First-principles data

1. WNiSr2O6 (Fm-3m), at the lattice parameters of Ba2NiWO6: DFT-r2SCAN (remark: doubtful) electron effective mass 0.89 m₀
2. Sn3GeO8 (Cmmm): DFT-PBE electron effective mass 0.17 m₀